B2 Ga1 Nb2 Ru5 [P4/mbm, #127] by r²SCAN -> DOS(E_F) 0.43 per eV per atom
Al1 Pd4 Sc5 [P4/mmm, #123] by r²SCAN -> DOS(E_F) 0.61 per eV per atom
Ir4 La1 Sc5 [P4/mmm, #123] by r²SCAN -> DOS(E_F) 0.33 per eV per atom
In1 Pt9 Zr2 [P4/mmm, #123] by r²SCAN -> DOS(E_F) 0.34 per eV per atom
Sc4ZrN4 [I4/m] by r²SCAN -> DOS(E_F) 0.27 per eV per atom
C3 La3 Ru1 [Cmcm, #63] by r²SCAN -> DOS(E_F) 0.55 per eV per atom
CuCr2S4 [Fd-3m] by r²SCAN -> DOS(E_F) 0.28 per eV per atom
Ir4 Sc5 Si10 [P4/mbm, #127] by r²SCAN -> DOS(E_F) 0.37 per eV per atom
Cr1 N3 Sr1 [P21/m, #11] by r²SCAN -> DOS(E_F) 0.13 per eV per atom
Ca1 Co1 Ni1 [Imma, #74] by r²SCAN -> DOS(E_F) 0.58 per eV per atom
Au4 Ge3 In1 Sr2 [P-4m2, #115] by r²SCAN -> DOS(E_F) 0.38 per eV per atom
Au1 Yb1 [Pnma, #62] by r²SCAN -> DOS(E_F) 0.79 per eV per atom